{"compound": "amorphous HfO2 surface with an OH density of 6.7 nm⁻²", "system": "reaction O-H* + Mo(PhEt)2 → O-Mo(PhEt)(PhEt·H)* (Mo(PhEt)2 = bis(ethylbenzene)molybdenum), surface cell area 1.19 nm²", "method": "r2SCAN+rVV10", "remark": "not checked against measurements; one patch of a glass that a learned potential made", "E(adsorbed products) − E(separated reactants) [eV]": -0.99}
{"compound": "W native oxide, modeled as a-WO3 with 4.1 OH/nm²", "system": "reaction [C2H5O]* + MoCl5 → Cl* + [C2H5O]MoCl4 at a full inhibitor layer of ethanol (bound by EtOH + OH* → C2H5O* + H2O; 3.4 per nm²), surface cell area 1.46 nm²", "method": "optB88-vdW//r2SCAN+rVV10", "remark": "not checked against measurements; one patch of a glass that a learned potential made", "reaction energy from the separated reactants to the separated products [eV]": 0.14}
{"compound": "Si(100)-(2×1) surface with one NH2 and one H per dimer and all NH2 groups aligned on one side of the row", "system": "reaction N-H* + Hf(NEtMe)4 → N-Hf(NEtMe)3* + HNEtMe (Hf(NEtMe)4 = tetrakis(ethylmethylamido)hafnium), surface cell area 1.18 nm²", "method": "HSE06-D3(BJ)//r2SCAN+rVV10", "remark": "not checked against measurements", "E(adsorbed products) − E(separated reactants) [eV]": -1.37, "reaction energy from the separated reactants to the separated products [eV]": -0.77, "desorption energy of the gaseous by-product [eV]": 0.60}
{"compound": "amorphous Ta2O5 with 4.7 OH per nm² after the reaction O-H* + Ru(EtCp)(NC4H4) → O-Ru(EtCp)* + pyrrole", "system": "reaction Ru(EtCp)* + H2 → RuH* + EtCpH, surface cell area 1.27 nm²", "method": "HSE06-D3(BJ)//r2SCAN+rVV10", "remark": "not checked against measurements; one patch of a glass that a learned potential made; the slab has a lower form", "E(adsorbed products) − E(separated reactants) [eV]": 0.10, "reaction energy from the separated reactants to the separated products [eV]": 2.34, "desorption energy of the gaseous by-product [eV]": 2.24}
{"compound": "amorphous SiO2 with 4.1 OH per nm²", "system": "reaction [C6H5O3P]H* + HfCl4 → [C6H5O3P]HfCl3* + HCl at a full inhibitor layer of phenylphosphonic acid (bound by PhPO3H2 + OH* → PC6H6O3* + H2O; 3.4 per nm²), less one molecule per cell,, 1.45 nm² cell", "method": "optB88-vdW//r2SCAN+rVV10", "remark": "not checked against measurements; one patch of a glass that a learned potential made; the slab has a lower form", "reaction energy from the separated reactants to the separated products [eV]": -1.17}
{"compound": "clean TiN(100) surface", "system": "reaction Ru(tmm)(CO)3 → Ru(tmm)(CO)2* + CO* (Ru(tmm)(CO)3 = tricarbonyl(trimethylenemethane)ruthenium) at a full inhibitor layer of 1-octanethiol (bound by OctSH → C8H17S* + ½ H2; 5.6 per nm²), less one molecule per cell,, surface cell area 1.78 nm²", "method": "rev-vdW-DF2//r2SCAN+rVV10", "remark": "not checked against measurements; the reference layer relaxed to a lower form", "E(adsorbed products) − E(separated reactants) [eV]": 1.79}
{"compound": "amorphous RuO2 film on Ru(0001) bearing 3.8 OH/nm² (model of the native oxide on Ru)", "system": "reaction Zr(NMe2)4 → C8H23N4Zr* + H* (by C-H scission; Zr(NMe2)4 = tetrakis(dimethylamido)zirconium), surface cell area 1.57 nm²", "method": "rev-vdW-DF2//r2SCAN+rVV10", "remark": "not checked against measurements; its electronic state is in doubt; one patch of a glass that a learned potential made", "E(adsorbed products) − E(separated reactants) [eV]": -3.00}
{"compound": "clean Co(0001) surface", "system": "reaction Mo(PhEt)2 → C16H19Mo* + H* (by C-H scission; Mo(PhEt)2 = bis(ethylbenzene)molybdenum), surface cell area 1.47 nm²", "method": "rev-vdW-DF2//r2SCAN+rVV10", "remark": "not checked against measurements; a structure isn't fully relaxed", "reaction energy from the separated reactants to the adsorbed products, with the surface annealed [eV]": -2.04}
{"compound": "clean Cu(111) surface", "system": "reaction Cu(dmap)2 → Cu(dmap)* + dmap* (Cu(dmap)2 = bis(1-dimethylamino-2-propoxo)copper), surface cell area 1.48 nm²", "method": "RPBE//r2SCAN+rVV10", "remark": "not checked against measurements", "reaction energy from the separated reactants to the adsorbed products, with the surface annealed [eV]": 0.08}
{"compound": "clean W(110) surface", "system": "reaction HfCpCl3 → Hf(C5H5)Cl2* + Cl* (HfCpCl3 = trichloro(cyclopentadienyl)hafnium) at a full inhibitor layer of butanethiol (bound by BuSH → C4H9S* + ½ H2; 6.1 per nm²), less one molecule per cell,, surface cell area 1.48 nm²", "method": "r2SCAN+rVV10", "remark": "not checked against measurements; the inhibitors move aside, over an unknown barrier; the reference layer relaxed to a lower form", "E(adsorbed products) − E(separated reactants) [eV]": 1.04}
{"compound": "a-MoO3 with 4.1 OH/nm² (Mo native oxide model)", "system": "reaction O-H* + Ru(EtCp)2 → O-Ru(EtCp)* + EtCpH (Ru(EtCp)2 = bis(ethylcyclopentadienyl)ruthenium) at a full inhibitor layer of butanethiol (bound by BuSH + OH* → C4H9S* + H2O; 4.1 per nm²), less one molecule per cell,, surface cell area 1.46 nm²", "method": "r2SCAN+rVV10", "remark": "not checked against measurements; a spectator ligand has slipped on or left its metal; its electronic state is in doubt; one patch of a glass that a learned potential made; other bonds change too", "E(adsorbed products) − E(separated reactants) [eV]": 0.52}
{"compound": "OH-terminated wurtzite ZnO(0001) with a bridging hydroxyl density of 5.6 nm⁻²", "system": "reaction C3H9OSi* + H* → C3H10OSi at a full inhibitor layer of (dimethylamino)trimethylsilane (bound by SiMe3(NMe2) + H* → SiC3H9* + C2H7N; 2.8 per nm²), surface cell area 1.44 nm²", "method": "r2SCAN+rVV10", "remark": "this method missed its lab check on layers' densities and losses; the polar slab has an unscreened field", "reaction energy before product desorption [eV]": 1.19, "ΔE_rxn (separated products) [eV]": 2.76, "desorption energy of the gaseous by-product [eV]": 1.57}
{"compound": "amorphous Si3N4 with 4.3 NH2 and 4.3 NH per nm²", "system": "reaction N-H* + MoCp2H2 → N-MoH(C5H5)2* + H2 (MoCp2H2 = bis(cyclopentadienyl)dihydridomolybdenum) at a full inhibitor layer of acetic acid (bound by AcOH + NH2* → C2H3O2* + NH3; 4.3 per nm²), 1.16 nm² cell", "method": "rev-vdW-DF2//r2SCAN+rVV10", "remark": "not checked against measurements; its edge-sharing tetrahedra may be unusually reactive; one patch of a glass that a learned potential made; the slab has a lower form", "E(adsorbed products) − E(separated reactants) [eV]": 1.15}
{"compound": "bare Ru(0001)", "system": "reaction Ru(tmm)(CO)3 → C7H5O3Ru* + H* (by C-H scission; Ru(tmm)(CO)3 = tricarbonyl(trimethylenemethane)ruthenium) at a full inhibitor layer of pinacolborane (bound by HBpin → BC6H12O2* + ½ H2; 2.5 per nm²), 1.57 nm² cell", "method": "rev-vdW-DF2//r2SCAN+rVV10", "remark": "not checked against measurements; the inhibitors move aside, over an unknown barrier", "E(adsorbed products) − E(separated reactants) [eV]": 0.64}
{"compound": "H-terminated 4H-SiC(0001) (one H per surface Si atom)", "system": "reaction Si-H* + HfCp(NMe2)3 → Si-Hf(C5H5)(NMe2)2* + HNMe2 (HfCp(NMe2)3 = (cyclopentadienyl)tris(dimethylamido)hafnium), surface cell area 0.98 nm²", "method": "rev-vdW-DF2//r2SCAN+rVV10", "remark": "not checked against measurements; on the hexagonally stacked one of this polytype's two terraces", "reaction energy from the separated reactants to the separated products [eV]": 0.87}
{"compound": "(0001) facet of hexagonal La2O3 bearing 10.0 hydroxyl (OH) groups per square nanometer", "system": "reaction C6H6N* + H* → aniline at a full inhibitor layer of aniline (bound by aniline + OH* → C6H6N* + H2O; 3.3 per nm²), surface cell area 1.20 nm²", "method": "HSE06-D3(BJ)//r2SCAN+rVV10", "remark": "r2SCAN+rVV10 missed its lab check on layers' densities and losses; other bonds change too; the slab has a lower form; the surface has many forms, and lower ones may exist", "ΔE_rxn (separated products) [eV]": 1.60, "desorption energy of the gaseous by-product [eV]": 1.14}
{"compound": "Si0.5Ge0.5(100)-(2×1), with one H on each dimer atom", "system": "reaction Ge-H* + SiCl4 → Ge-Cl* + SiHCl3, 1.22 nm² cell", "method": "r2SCAN+rVV10", "remark": "not checked against measurements; one random arrangement of the alloy", "E(adsorbed products) − E(separated reactants) [eV]": -0.22, "reaction energy from the separated reactants to the separated products [eV]": 0.09, "desorption energy of the gaseous by-product [eV]": 0.31}
{"compound": "bare cubic TaN(100), distorted", "system": "reaction MoO2Cl2 → MoOCl2* + O* at a full inhibitor layer of aniline (bound by aniline → C6H6N* + ½ H2; 3.9 per nm²), surface cell area 1.54 nm²", "method": "optB88-vdW//r2SCAN+rVV10", "remark": "not checked against measurements; its electronic state is in doubt; other bonds change too; the ideal slab's distortion is peculiar to this cell", "E(adsorbed products) − E(separated reactants) [eV]": -3.06}
{"compound": "clean Mo(110) surface", "system": "reaction MoO2Cl2 → MoO2Cl* + Cl* at a full inhibitor layer of hexanethiol (bound by HexSH → C6H13S* + ½ H2; 5.9 per nm²), less one molecule per cell,, surface cell area 1.54 nm²", "method": "rev-vdW-DF2//r2SCAN+rVV10", "remark": "not checked against measurements; the inhibitors move aside, over an unknown barrier; the reference layer relaxed to a lower form", "E(adsorbed products) − E(separated reactants) [eV]": -2.89}
{"compound": "Ge(100)-(2×1), with one H on each dimer atom", "system": "reaction Ge-H* + Si2H6 → Ge-SiH3* + SiH4, 1.28 nm² cell", "method": "HSE06-D3(BJ)//r2SCAN+rVV10", "remark": "not checked against measurements; other bonds change too", "E(adsorbed products) − E(separated reactants) [eV]": -0.72, "reaction energy from the separated reactants to the separated products [eV]": -0.50, "desorption energy of the gaseous by-product [eV]": 0.22}
{"compound": "clean NiAl(110) surface", "system": "reaction MoO2Cl2 → MoOCl2* + O* at a full inhibitor layer of aniline (bound by aniline → C6H6N* + ½ H2; 4.3 per nm²), surface cell area 0.92 nm²", "method": "rev-vdW-DF2//r2SCAN+rVV10", "remark": "not checked against measurements; the inhibitors move aside, over an unknown barrier", "E(adsorbed products) − E(separated reactants) [eV]": -0.90}